Simulation summary

TASK gives CoNi3Ga4Ge4 [I-42m] an electronic DOS in a window of about ±0.4 eV centered on the Fermi energy of 0.435 states/eV per atom. HSE06 predicts that Ca₂ZnGa [Fm3̄m, no. 225] (using the Ca₂AuGa cell parameters) has a lowest q = 0 optical phonon frequency ν_opt (minus sign if imaginary) of 73.85 1/cm. DD-r²SCANH predicts that ordered InSe₂.₅S₀.₅ [P1, no. 1] has a calculated lowest direct band-gap energy E_dir of 1.677 eV. HSE06 predicts that Ba₂SrH₃O₃Br₃ [R3, no. 146] has a calculated Eg of 5.5 eV. AM05 predicts that Ti₈FeRuPd₂ [I4/mmm, no. 139] has a calculated Eg of 0.0 eV. PBEsol predicts that VHf2NbC4 [Cmmm] (on the lattice of VTa2NbC4) has a calculated Eg of 0.0 eV. r²SCAN-L gives YIn₄N₅ [I4̄m2, no. 119] (remark: doubtful: the gap is so narrow that the bands may be crossed or inverted) a calculated Eg of 0.1 eV. r²SCAN+D3(BJ) predicts that Sc₃H₂FBr₃I₃ [Cm, no. 8] (remark: doubtful) has an average electron effective mass of 2.07 mₑ. LDA gives VNbC2 [P-6m2] (on the lattice of TaNbC2) an electronic DOS in a window of about ±0.2 eV centered on the Fermi energy of 0.651 states/eV per atom and an average Fermi velocity of 4.011 10⁵ m/s. r²SCAN+rVV10 gives Pt₂Si₂S₃O₃ [Cm, no. 8] a direction-averaged hole mass mh (harmonic mean) of 1.027 mₑ and a max. Γ phonon freq. (computed cell) of 951.7 1/cm. SevenNet-l3i5 (machine-learned potential) predicts that Mg2Sc [Fd-3m] (remark: without LO-TO splitting) has an ω_max(Γ) of 369 1/cm. evGW0@r²SCAN predicts that Al₂Te₂BrI [P1, no. 1] has a calculated Eg of 3.4 eV.